r²SCAN predicts that Ca5Ag2Ge (I4/mcm) has a V/N of 28.6 Å³/atom.
r²SCAN+rVV10 gives Nb3SI3Br4 (P3m1) a m_e* of 2.50 m0.
r²SCAN predicts that Ca2Cu3Zn (Fmmm) has a ħω_p of 5.74 eV, a root-mean-square Fermi velocity of 7.48 ×10⁵ m/s, a λ × ρ_0 of 11.9 ×10⁻¹⁶ Ω m², a minimum plasma energy ħω_p of 5.16 eV, a largest intraband plasma frequency of 6.18 eV and a ρλ product along the best axis of 10.2 ×10⁻¹⁶ Ω m².
Experimentally, Na3In2(PO4)3 (C2/c) has a density of 4.048 g/cm³ (monoclinic, X-ray density). r²SCAN gives Na3In2(PO4)3 (C2/c) a shear modulus G of 46.1 GPa, a Young's modulus (Y) of 118 GPa, a Poisson ratio of 0.28, a density of 4.04 g/cm^3, a B of 88.0 GPa and a universal anisotropy factor A_U of 0.39.